Simulation summary

LDA run on VCrP8 (C2) (remark: doubtful: it includes the strain energy of another functional's geometry) finished: enthalpy of formation = -0.41 eV atom⁻¹
LDA run on Al2Si2O7 (Fd-3m) finished: enthalpy of formation = -2.99 eV atom⁻¹ [experimental value: Al2Si2O7 (metakaolinite): formation enthalpy -3341 kJ/mol (298 K)]
HSE06+D3(BJ) run on monoclinic As2Sb2Se3Te3 (No. 10) (remark: doubtful: it includes the strain energy of another functional's geometry) finished: enthalpy of formation = -0.08 eV atom⁻¹
r2SCAN run on tetragonal TaCo3 (No. 139) (remark: doubtful: it includes the strain energy of another functional's geometry) finished: enthalpy of formation = -0.04 eV atom⁻¹
HSE06 run on tetragonal AgAuCu2In8 (No. 139) finished: enthalpy of formation = -0.10 eV atom⁻¹
WC run on tetragonal AgCuHgHfS4 (No. 82) (remark: doubtful: it includes the strain energy of another functional's geometry) finished: enthalpy of formation = -0.65 eV atom⁻¹
LDA run on MnZn3Te2Se2 (Cmm2) (remark: not the ground state; doubtful: it includes the strain energy of another functional's geometry) finished: enthalpy of formation = -0.38 eV atom⁻¹
WC run on Sc3FeO6 (Cmc21), spins ferromagnetic (remark: doubtful: it includes the strain energy of another functional's geometry) finished: enthalpy of formation = -3.20 eV atom⁻¹